DFT results

We ran transition-state theory on r2SCAN+rVV10 on the reaction O-H* + MoO2Cl2 → O-MoO2Cl* + HCl at a full inhibitor layer of methanethiol (bound by MeSH + OH* → CH3S* + H2O; 4.5 per nm²) on a-Al₂O₃ (7.2 OH/nm²) (10 Pa gas pressure, 1.11 nm² cell) (remark: not checked against measurements; one patch of a glass that a learned potential made; the slab has a lower form; with estimated vibrations) and found that its lg(A/s⁻¹) for the forward reaction of the adsorbed reactant, T = 400 °C is 13.2 and its log10 of the first-order rate constant for reaction of the adsorbed species, in s⁻¹, at 400 °C is 2.7.
We ran ωB97M-V//ωB97X-D3(BJ) on the reaction CoF(CO)₂⁺(g) → CoF(CO)(g) + CO⁺(g) (remark: not checked against measurements) and found that its ΔE_diss(0 K) is 6.69 eV.
We ran DD-PBE0 on substitutional F on the O site in amorphous In-Zn-O (In:Zn = 2:1) (first shell of the O site before the defect is introduced: Zn at 1.90 Å, In at 2.05 and 2.08 Å) (remark: a learned potential made the glass; not checked against measurements; one site in one model; the ion has left its site, so it's more like an interstitial near a neutral vacancy; includes a lasting rearrangement of the glass) and found that its (-/+) level's depth below the conduction band minimum is -0.62 eV.
We ran r2SCAN+rVV10 on monolayer GeS in the SnS structure (at -2% strain along the zigzag axis with the other axis held, uniform polarization reversal at fixed lattice, s is the path length over all atoms) (remark: not checked against measurements) and found that its metal-atom polar displacement along the armchair axis (s = 0.21 Å) is 0.58 Å, its metal-atom polar displacement along the armchair axis (s = 0.42 Å) is 0.43 Å, its metal-atom polar displacement along the armchair axis (s = 0.67 Å) is 0.25 Å, its metal-atom polar displacement along the armchair axis (s = 1.1 Å) is 0.02 Å and its metal-atom polar displacement along the armchair axis (s = 1.45 Å) is 0.00 Å.
When the reaction [C4H12NSi]H* + Ru(EtCp)2 → [C4H12NSi]Ru(EtCp)* + EtCpH (Ru(EtCp)2 = bis(ethylcyclopentadienyl)ruthenium) at a full inhibitor layer of bis(dimethylamino)dimethylsilane (bound by SiMe2(NMe2)2 + 2 H* → SiC4H13N* + C2H7N; 2.0 per nm²) on a-WO₃ surface (4.1 OH nm⁻²) representing the native oxide of tungsten (10 Pa gas pressure, 1.46 nm² cell) is calculated with transition-state theory on optB88-vdW//r2SCAN+rVV10 (remark: not checked against measurements; a structure isn't fully relaxed; from a constrained structure, not a true saddle; one patch of a glass that a learned potential made; with estimated vibrations), the activation energy of the reaction from the adsorbed state, from the local Arrhenius slope at 250 °C is 4.67 eV, the log10 of the first-order rate constant for reaction of the adsorbed species, in s⁻¹, at 250 °C is -31.8 and the base-10 logarithm of the reactive sticking coefficient, 250 °C is -41.1.
When a free-standing (100) slab of monoclinic (P21/c) Hf₀.₅Zr₀.₅O₂ with 6 cation layers (ordered in alternate Hf and Zr planes, both in-plane lattice constants strained by -3%, zero adsorbate coverage) is calculated with r2SCAN+rVV10 (remark: not checked against measurements), the mean bond length of surface oxygen with 2 cation neighbours is 1.98 Å, the mean QTAIM charge of surface O with 2 nearest-neighbour cations is -1.23 e, the mean bond length of surface oxygen with 4 cation neighbours is 2.20 Å and the mean QTAIM charge of surface O with 4 nearest-neighbour cations is -1.37 e.
When a Zn atom (neighbours O at 1.92, 1.97 and 2.02 Å; nearest metal Zn at 2.79 Å; 2.13 Å from the defect) at an O vacancy (charge +1; the missing O was bonded to 1 In, 1 Ga and 2 Zn; nearest metals Ga at 1.8 Å, Zn at 2.1 Å, In at 2.3 Å, Zn at 2.7 Å and Ga at 3.5 Å) in InGaZnO₄ quenched into the amorphous state at 270 K ps⁻¹ is calculated with HSE06 on r2SCAN geometries (remark: a learned potential made the glass; it may ionize in a larger cell; this form is never the stable one in HSE06), the s-orbital spin population in the atom's PAW sphere is 0.032 electrons, the spin-up minus spin-down p occupancy of the atom's PAW sphere is 0.033 electrons and the d-orbital spin population in the atom's PAW sphere is 0.005 electrons.
We ran binary-encounter-Bethe (BEB) theory on Hartree-Fock orbitals with an ωB97M-V threshold on gaseous RuH(PF3)3 (name: hydridotris(trifluorophosphine)ruthenium) (remark: not checked against measurements; Hartree-Fock's electronic state may differ from DFT's) and found that its 10 eV total electron ionisation (EI) cross-section is 0.146 Å², its 12 eV total electron ionisation (EI) cross-section is 0.354 Å², its 15 eV total electron ionisation (EI) cross-section is 1.30 Å², its 20 eV total electron ionisation (EI) cross-section is 3.34 Å², its 30 eV total electron ionisation (EI) cross-section is 9.04 Å² and its 50 eV total electron ionisation (EI) cross-section is 15.5 Å².